formula  symmetry  functional  result
CuIn2AsS2  I-4m2  DFT-r2SCAN  Cu–S nearest-neighbor distance 2.34 Å; In–S nearest-neighbor distance 2.52 Å; In–As nearest-neighbor distance 2.60 Å
KUO3  Pm-3m  r2SCAN+U  U–O nearest-neighbor distance 2.15 Å; K–O nearest-neighbor distance 3.05 Å
CsSbO2  C2/c  DFT-r2SCAN  Sb–O nearest-neighbor distance 1.97 Å; Cs–O nearest-neighbor distance 3.00 Å
Y4N2SeS2  C2/m  DFT-r2SCAN  Y–N nearest-neighbor distance 2.15 Å; Y–S nearest-neighbor distance 2.72 Å; Y–Se nearest-neighbor distance 2.88 Å
B2AsP  I-42d  DFT-r2SCAN  B–P nearest-neighbor distance 1.97 Å; B–As nearest-neighbor distance 2.07 Å
CuInTeS  Cc  r2SCAN+rVV10  Cu–S nearest-neighbor distance 2.28 Å; In–S nearest-neighbor distance 2.51 Å; Cu–Te nearest-neighbor distance 2.59 Å
Sr5Ge2N6  C2/c  DFT-r2SCAN  Ge–N nearest-neighbor distance 1.84 Å; Sr–N nearest-neighbor distance 2.46 Å
alpha-Pb3V2O8  C2  DFT-r2SCAN  V–O nearest-neighbor distance 1.70 Å; Pb–O nearest-neighbor distance 2.36 Å
La2Ag2O2TeSe  P4mm  DFT-r2SCAN  La–O nearest-neighbor distance 2.40 Å; Ag–Se nearest-neighbor distance 2.78 Å; Ag–Te nearest-neighbor distance 2.89 Å
chromium disilicide (CrSi2)  I4/mmm  DFT-r2SCAN  shortest Si–Si distance 2.43 Å; Cr–Si nearest-neighbor distance 2.48 Å
K2FeF5  C2/m  r2SCAN+U  Fe–F nearest-neighbor distance 1.90 Å; K–F nearest-neighbor distance 2.62 Å
guanidinium tribromocadmate (CdCN3H6Br3)  C2/c  r2SCAN+rVV10  N–H nearest-neighbor distance 1.01 Å; C–N nearest-neighbor distance 1.33 Å; H–Br nearest-neighbor distance 2.49 Å; Cd–Br nearest-neighbor distance 2.59 Å
beta-BaCu4S3  -  DFT-r2SCAN  Cu–S nearest-neighbor distance 2.26 Å; Ba–S nearest-neighbor distance 3.19 Å
BaSn2S3  P21/m  r2SCAN+rVV10  Sn–S nearest-neighbor distance 2.45 Å; Ba–S nearest-neighbor distance 3.16 Å
CrNiP  P-62m  DFT-r2SCAN  Ni–P nearest-neighbor distance 2.25 Å; Cr–P nearest-neighbor distance 2.40 Å
ε-tungsten hemicarbide  -  DFT-r2SCAN  W–C nearest-neighbor distance 2.10 Å